Calculated properties

(011) MnMoO₄ surface (No. 63)
functional: r2SCAN+U
VBM depth below vacuum: 6.56 eV

RaAg2GeS4 (I222), (100) surface
functional: r2SCAN+rVV10
VBM depth below vacuum: 5.14 eV

CrVO4-type InPO4 (Cmcm), (112) surface
functional: r2SCAN+rVV10
VBM depth below vacuum: 8.19 eV

Bi2WO6 (P212121), (101) surface
functional: r2SCAN
VBM depth below vacuum: 5.84 eV

(100) TbS₂ surface (No. 14)
functional: r2SCAN
remark: 4f levels left out
VBM depth below vacuum: 5.90 eV

(0001) Cr₄Ge₂O₉Cl₂ surface (No. 150)
functional: r2SCAN+U+rVV10
VBM depth below vacuum: 7.10 eV

(110) CaSiAs₂ surface (No. 122)
functional: r2SCAN
VBM depth below vacuum: 4.30 eV

(100) W₂TeI₂ surface (No. 63)
functional: r2SCAN+rVV10
VBM depth below vacuum: 4.18 eV